1. (0001) face of ruthenium with 25% of its hcp hollows filled by oxygen in a 2×2 superstructure, surface Ru atom (bonded to 9 Ru, and to Ru of the adsorbate; 1.2 Å below the adsorbate-free surface's top heavy atom) beside reacted (benzene)(1,3-cyclohexadiene)ruthenium (split into C6H8Ru (on O and Ru) and C6H6 (with no bond to the surface)), coverage 0.99 per nm²: r2SCAN ΔSCF on r2SCAN+rVV10 geometries (remark: its lab check passed, but had no case like this; other products may be lower) Ru 3d5/2 core-level binding energy (CLBE, Fermi-level reference, aligned to one measured peak) 279.69 eV, ΔE$_B$(Ru 3d5/2) relative to the substrate line -0.30 eV, initial-state contribution to the Ru 3d5/2 core-level shift relative to the substrate peak -0.23 eV, Ru 3d5/2 final-state shift vs. the substrate line -0.07 eV